{"compound": "near-interface O_As in an Al2O3/In0.5Ga0.5As(001) stack with an As-terminated In0.5Ga0.5As surface", "system": "9.4 Å into the In0.5Ga0.5As from interface 2, the lower As-terminated (001) face of In0.5Ga0.5As against Al2O3, at a site bonded to 2 Ga + 2 In", "method": "HISS", "remark": "one site in one model; a metastable level in HSE06; the same calculation in HSE06 missed its lab check", "thermodynamic charge-state transition energy (0/-1) from the valence band top of In0.5Ga0.5As [eV]": 0.79}